| Formula | Symmetry | Case | Functional | Lowest Γ-point phonon frequency excluding acoustic modes (imaginary reported as negative) [cm⁻¹] | Mean high-frequency relative permittivity | Directionally averaged long-wavelength refractive index |
|---|---|---|---|---|---|---|
| SrCu2O2 | I41/amd | +1.6% biaxial strain in the (001) plane | PBE | 52.78 | 5.827 | 2.414 |